Calculated properties

Within HSEsol, the (010) facet of InAl2P2As (Cm, #8) (10.0 Å thick film) is found to have a calculated lowest direct bandgap of 1.936 eV.
The (11-20) surface of GaAl3N3As (P3m1) (4.9 Å film) was studied in r2SCAN+D3(BJ)-ATM, where its calculated lowest direct bandgap equals 1.443 eV.
Within PBEsol, the (001) facet of KBr3 (P-1, #2) (7.0 Å thick film) is found to have a calculated lowest direct bandgap of 2.187 eV.
CaSe2O5 (C2/c) was studied in HISS, where its calculated lowest direct bandgap equals 5.855 eV.